Simulation summary

## F-terminated Si(100)-(2×1) (one F per dimer atom), etch step (*Si)2(*SiF)Si• + CH2F2(g) → (*Si)2(*SiF)SiF + CH2F(g) (the dangling bond taking F from CH2F2), periodic slab with a lateral area of 1.18 nm²
r2SCAN+rVV10 results
Δμ⊥ per cell (initial surface → TS, outward positive): 0.62 e Å
Hirshfeld charge of the reacting Si in the TS: 0.09 e
Hirshfeld charge of the reacting C in the TS: 0.16 e
Hirshfeld charge of the reacting F in the TS: -0.10 e
post-reaction outward dipole of the simulation cell minus that of the pre-reaction surface (any gas-phase product excluded): -0.12 e Å